Simulation summary

| crystal | symmetry | functional | nearest-neighbour spacing d(Si–Si) [Å] | shortest La–Si distance [Å] | shortest La–Sn distance [Å] |
|---|---|---|---|---|---|
| ordered La2Sn0.5Si0.5 | P-1 | r2SCAN | 2.47 | 3.08 | 3.29 |